Calculated properties

Compound & Space group & Case & Method & Remark & Result & observed \\
\hline
Sn$_{2}$GeSi & P3m1 & -0.75% equibiaxial strain in (0001) & PBE & - & strain perpendicular to the (0001) plane 0.286 % & - \\
RuCoPtSi6 & P-3m1 & P-3m1 order with 0% unlike pairs & PET-OMat-S (machine-learned potential) & - & formation energy -0.39 eV atom⁻¹ & - \\
Pb2ZnReO6 & Fm-3m & - & MS2 & - & net magnetization 0.08 μB per atom & - \\
Mo$_{2}$Se$_{3}$Te & P3m1 & +1% equibiaxial strain in (0001) & LDA & doubtful & mean clamped-ion dielectric constant 15.81; isotropically averaged refractive index n(λ → ∞) 3.976 & - \\
NaRb$_{3}$H$_{4}$ & Pmmm & uniaxial [010] strain of +1% & PBE & doubtful & harmonic average of the effective mass of holes over crystal directions 0.876 m_e & - \\
Ti6CN5 & P2/m & +1.6% biaxial strain in the (001) plane & PBEsol & - & lattice parameter a 5.256 Å; lattice parameter b 3.030 Å; lattice parameter c 7.238 Å; mass density 5.320 g/cm^3; average nearest-neighbour interatomic distance 2.117 Å; shortest N–neighbor distance in the first coordination shell 2.113 Å & - \\
Al2InGaO6 & P-6m2 & - & PBE & - & mean atomic volume 11.3 A^3/atom & - \\
TaPb2CGe2 & P3m1 & at 1.5 GPa & PBE & - & calculated bandgap energy 0.00 eV & - \\
rhombohedral gallium fluoride & - & keeping the AlF$_{3}$ lattice & PBEsol & - & calculated bandgap energy 5.25 eV & unstrained GaF3 (R-3c): band gap = 9.8 eV \\
LiBiTi$_{2}$O$_{6}$ & Pmm2 & - & PBE & - & Debye temperature from elastic wave velocities 322.9 K & - \\
MgHgZnTe$_{3}$ & Imm2 & uniaxial [010] strain of -1% & LDA & - & harmonic average of the effective mass of holes over crystal directions 0.153 m_e & - \\
MgVAsO$_{6}$ & Cm & - & PBE0 & - & calculated bandgap energy 4.62 eV & - \\
MnGa$_{2}$SiO$_{6}$ & P$\bar{6}$m2 & - & PBEsol & - & mass density 5.053 g/cm^3; average nearest-neighbour interatomic distance 1.847 Å; lattice parameter a 3.157 Å; lattice parameter c 12.12 Å; mean distance d$_{avg}$ of the 5 nearest atoms from the Si site 1.777 Å & - \\
MoSeTe & - & 2D sheet, ε$_{biax}$ = +2.4% in plane & PBEsol & without LO-TO splitting & highest Γ-point phonon frequency 320 cm^-1 & - \\
Ga$_{3}$Al$_{3}$N$_{4}$P$_{2}$ & Cm & ε$_{biax}$ = -3.6% in the (001) plane, all other strains zero & PBEsol & - & calculated bandgap energy 0.00 eV & - \\
AuSn$_{8}$Sb & C222 & +0.75% equibiaxial strain in (001) & PBEsol & - & mean atomic volume 27.5 A^3/atom & - \\